Calculated properties

According to DFT-r2SCAN, In5As2Sb3 in Imm2 (-4.5% (001) biaxial strain, out-of-plane dimension fixed) has a lowest Γ-point phonon frequency excluding acoustic modes (imaginary reported as negative) of 23.61 1/cm.
At the DFT-r2SCAN level, HfMnAuRh in F-43m (on the lattice of HfMnRuRh) shows a lowest Γ-point phonon frequency excluding acoustic modes (imaginary reported as negative) of 113.0 1/cm.
At the PET-OMAD-S (machine-learned potential) level, Cd2Zn4S3Te3 in P3m1 shows a lowest Γ-point phonon frequency excluding acoustic modes (imaginary reported as negative) of 20.73 1/cm, a directionally averaged lattice thermal conductivity κL at 300 K of 2.901 W m-1 K-1, a κL perpendicular to c at 300 K of 3.400 W m-1 K-1, a lattice contribution to the c-axis thermal conductivity at 300 K of 1.904 W m-1 K-1 and a directionally averaged lattice thermal conductivity at 300 K without isotope scattering of 2.956 W m-1 K-1.
According to DFT-PBEsol, LaAgOSe in P4/nmm has a lowest Γ-point phonon frequency excluding acoustic modes (imaginary reported as negative) of 46.73 1/cm.
At the DFT-r2SCAN level, Ga3Ag in P4/mmm shows a lowest Γ-point phonon frequency excluding acoustic modes (imaginary reported as negative) of -30.60 1/cm.
At the DFT-PBEsol level, Al6N3PAs2 in P31m shows a lowest Γ-point phonon frequency excluding acoustic modes (imaginary reported as negative) of 120.5 1/cm.
At the PET-OMAD-S (machine-learned potential) level, Pd3PtNb2 in Pmm2 shows a lowest Γ-point phonon frequency excluding acoustic modes (imaginary reported as negative) of 74.70 1/cm.
At the DFT-PBEsol level, LuBS3 in C2/m (at the lattice parameters of LaBS3) shows a lowest Γ-point phonon frequency excluding acoustic modes (imaginary reported as negative) of 57.36 1/cm, a ⟨ε∞⟩ of 7.445 and a long-wavelength index of refraction (isotropic average) of 2.729.
At the DFT-r2SCAN level, InGa5P6 in P3m1 shows a lowest Γ-point phonon frequency excluding acoustic modes (imaginary reported as negative) of 45.21 1/cm.
According to DFT-r2SCAN, PdPt2Y in P4/mmm has a lowest Γ-point phonon frequency excluding acoustic modes (imaginary reported as negative) of 113.5 1/cm, a phonon-limited in-plane resistivity ρab at 300 K of 12.28 micro-ohm cm, a phonon contribution to the c-axis resistivity at 300 K of 15.30 micro-ohm cm, an electron-phonon coupling constant λ of 0.254 and an electron mean free path at 300 K of 12.61 nm.
At the DFT-r2SCAN level, MgWRh2 in P4/mmm (+1.5% biaxial strain in the (100) plane) shows a lowest Γ-point phonon frequency excluding acoustic modes (imaginary reported as negative) of 128.6 1/cm.
At the rVV10 level, Ge2Ga2Se5 in R3m shows a lowest Γ-point phonon frequency excluding acoustic modes (imaginary reported as negative) of -52.67 1/cm.
At the DFT-PBEsol level, Ti3N in P6_322 shows a lowest Γ-point phonon frequency excluding acoustic modes (imaginary reported as negative) of 132.0 1/cm.
According to vdW-DF3-opt2, CdAl2S4 in R-3m has a lowest Γ-point phonon frequency excluding acoustic modes (imaginary reported as negative) of 44.94 1/cm.
At the DFT-HSE06 level, Ta2CO in P4/mmm (on the lattice of Zr2CO) shows a lowest Γ-point phonon frequency excluding acoustic modes (imaginary reported as negative) of -191.6 1/cm.
At the r2SCAN+D3(BJ) level, CaMgO2 in R-3m (biaxially strained by -2.4% in the (0001) plane) shows a lowest Γ-point phonon frequency excluding acoustic modes (imaginary reported as negative) of 230.5 1/cm, a ⟨ε∞⟩ of 3.387, a long-wavelength index of refraction (isotropic average) of 1.840 and a ne − no of 0.017.
At the DFT-r2SCAN level, CrAu2O2 in P-3m1 (biaxially strained by +0.5% in the (0001) plane) shows a lowest Γ-point phonon frequency excluding acoustic modes (imaginary reported as negative) of 17.31 1/cm.
According to DFT-r2SCAN, Na2TlInF6 in R3 (+4.5% shear strain between [0001] and [11-20]) has a lowest Γ-point phonon frequency excluding acoustic modes (imaginary reported as negative) of 50.39 1/cm, a ⟨ε∞⟩ of 2.358 and a long-wavelength index of refraction (isotropic average) of 1.536.
At the PET-OMAD-S (machine-learned potential) level, Ti3Mo3Si4 in Amm2 shows a lowest Γ-point phonon frequency excluding acoustic modes (imaginary reported as negative) of 121.7 1/cm.
At the PET-OMat-S (machine-learned potential) level, delta-Ni3Nb (+1.6% (010) biaxial strain, out-of-plane dimension fixed) shows a lowest Γ-point phonon frequency excluding acoustic modes (imaginary reported as negative) of 121.8 1/cm.
According to PET-OMat-S (machine-learned potential), Cu2CdSiSe4 in Pmn21 (+2% uniaxial strain along [100], other dimensions held) has a lowest Γ-point phonon frequency excluding acoustic modes (imaginary reported as negative) of 31.53 1/cm.
At the DFT-r2SCAN level, InHfSc2C in P4/mmm shows a lowest Γ-point phonon frequency excluding acoustic modes (imaginary reported as negative) of 124.5 1/cm.
At the PET-OMat-S (machine-learned potential) level, Al5Hf in Cmmm (uniaxial [001] strain of -1%) shows a lowest Γ-point phonon frequency excluding acoustic modes (imaginary reported as negative) of 148.2 1/cm.
At the DFT-PBEsol level, AlMnF5 in Immm (biaxially strained by +1.6% in the (100) plane) shows a lowest Γ-point phonon frequency excluding acoustic modes (imaginary reported as negative) of 72.54 1/cm.